reaction Ni(tmeda)Cl2* → Ni(tmeda)Cl* + Cl* on Ni/Si-terminated NiSi(111) precovered with 2.6 H per nm², 1.54 nm² cell, tmeda: tetramethylethylenediamine; r2SCAN+rVV10//rev-vdW-DF2 (remark: the same calculation in rev-vdW-DF2 missed its lab check on clean surfaces' barriers; any barrier to entering the layer is left out; may be bound too weakly, as this method favours another spin); transition-state energy relative to the gas-phase reactant -1.52 eV
the reaction H2O* → OH* + H* on Ir(211) precovered with 1.8 CH2CHCH2 per nm², 1.09 nm² cell; r2SCAN+rVV10//rev-vdW-DF2 (remark: the same calculation in rev-vdW-DF2 missed its lab check on clean surfaces' barriers; any barrier to entering the layer is left out); transition-state energy relative to the gas-phase reactant -0.17 eV
N$_{2}$H$_{4}$* → 2 NH$_{2}$* on C$_{6}$H$_{6}$-precovered Mo(110) (1.7 C$_{6}$H$_{6}$/nm²), cell cross-section 1.75 nm^2; rev-vdW-DF2 (remark: this method missed its lab check on clean surfaces' barriers; any barrier to entering the layer is left out); transition-state energy relative to the gas-phase reactant -1.17 eV
I abstraction from CH$_{3}$CH$_{2}$I* forming C$_{2}$H$_{5}$* and I* on Ru(0001) functionalized with 2.5 acac per nm², 1.59 nm² cell, acac: acetylacetonate; optB88-vdW//rev-vdW-DF2 (remark: the same calculation in rev-vdW-DF2 missed its lab check on clean surfaces' barriers; any barrier to entering the layer is left out); transition-state energy relative to the gas-phase reactant -1.11 eV
decomposition of adsorbed RhCl(PF3)2 to adsorbed RhCl(PF3) and adsorbed PF3 on Rh(211) with 5.6 preadsorbed Cl atoms per nm², A = 1.78 nm²; RPBE//rev-vdW-DF2; transition-state energy relative to the gas-phase reactant -0.23 eV
loss of SiH$_{3}$ from adsorbed Si$_{3}$H$_{8}$, giving SiH$_{3}$SiH$_{2}$* and SiH$_{3}$*, on Si-terminated NbSi$_{2}$(10$\bar{1}$2) already carrying 3.9 N(CH$_{3}$)$_{2}$ per nm², cell cross-section 1.53 nm^2; optB88-vdW//rev-vdW-DF2 (remark: the same calculation in rev-vdW-DF2 missed its lab check on clean surfaces' barriers; the surface itself rearranges; the layer rearranges into a higher form than its reference, and a lower one may exist; any barrier to entering the layer is left out; only an estimate, as no saddle converged); transition-state energy relative to the gas-phase reactant 0.63 eV
reaction TiI4* → TiI3* + I* on Al-terminated γ-TiAl(110) precovered with 3.7 CH3CH(CH2)CH3 per nm², cell cross-section 1.37 nm^2; rev-vdW-DF2 (remark: this method missed its lab check on clean surfaces' barriers; the surface itself rearranges; the layer rearranges into a higher form than its reference, and a lower one may exist; may include a further rebuilding of the surface; DFT didn't follow the whole path); transition-state energy relative to the gas-phase reactant 0.60 eV
the reaction Ni(Me-amd)2* → Ni(CH3NC(CH3)NCH2)(Me-amd)* + H* on Al/Ni-terminated NiAl(110) precovered with 7.3 CH3 per nm², 1.64 nm² cell, Me-amd: N,N'-dimethylacetamidinate; optB88-vdW//rev-vdW-DF2 (remark: the same calculation in rev-vdW-DF2 missed its lab check on clean surfaces' barriers; the barrier may be far too high, as the path may not begin at the reactant's lowest pose; the surface itself rearranges; the layer rearranges into a higher form than its reference, and a lower one may exist); transition-state energy relative to the gas-phase reactant 0.35 eV
the reaction SiI3OCH(CH3)2* → CH3CH(CH3)O* + SiI3* on Si/Ti-terminated C54-TiSi2(131) (axes a < b < c); optB88-vdW//rev-vdW-DF2 (remark: the same calculation in rev-vdW-DF2 missed its lab check; it probably has a faster way to split); transition-state energy relative to the gas-phase reactant -2.48 eV
the reaction MoBr4* → MoBr3* + Br* on Si-terminated Mo3Si(110) precovered with 8.9 Si per nm², 1.35 nm² cell; rev-vdW-DF2 (remark: this method missed its lab check on clean surfaces' barriers; the saddle has no imaginary mode on a rigid slab); transition-state energy relative to the gas-phase reactant -2.61 eV
SiH$_{3}$CH$_{3}$* → CH$_{3}$* + SiH$_{3}$* on tetragonal WSi$_{2}$(112) (Si-terminated) with 16.9 F/nm² preadsorbed, cell cross-section 1.24 nm^2; optB88-vdW//rev-vdW-DF2 (remark: the same calculation in rev-vdW-DF2 missed its lab check on clean surfaces' barriers; the layer has a lower arrangement that the search missed; the barrier may be too high, as the path starts above the reactants' lowest state; the surface itself rearranges; counts from the reactant's rearranged layer; the top may be too high, as its layer is in a higher form than the reactant's; may include a further rebuilding of the surface; only an estimate, as no saddle converged); transition-state energy relative to the gas-phase reactant 5.30 eV
transfer of one hydrogen atom from CoH(PF$_{3}$)$_{4}$* to the surface, leaving Co(PF$_{3}$)$_{4}$*, on I-modified CoSi(100) (Co/Si-terminated, 3.8 preadsorbed I/nm²), cell cross-section 1.56 nm^2; RPBE//rev-vdW-DF2 (remark: the search may have missed a lower arrangement of the layer; any barrier to entering the layer is left out); transition-state energy relative to the gas-phase reactant 1.83 eV